[a mean-field microkinetic model on r2SCAN+rVV10//rev-vdW-DF2 (worse than guessing on published processes)] thermal ALD of NiSi on Ni/Si-terminated NiSi(111) from Ni(iPr-dad)2, then SiCl4, then H2, doses: 10 Pa for 2 s then 100 Pa for 10 s then 100 Pa for 10 s, with 5 s purges, iPr-dad: 1,4-diisopropyl-1,4-diazabutadiene (remark: this model missed its lab check; growth from the precursor alone may be false; the model has no sink for the precursor's carbon, so any that stays limits growth; no growth of NiSi, with solid Si3N4 favoured; that may be false, as this functional puts deposition too far uphill): net Ni atom uptake per ALD cycle at 100 °C = 0.00 atoms/nm², net Si atom uptake per ALD cycle at 100 °C = 0.00 atoms/nm², net Ni atom uptake per ALD cycle at 200 °C = 0.00 atoms/nm², net Si atom uptake per ALD cycle at 200 °C = 0.00 atoms/nm²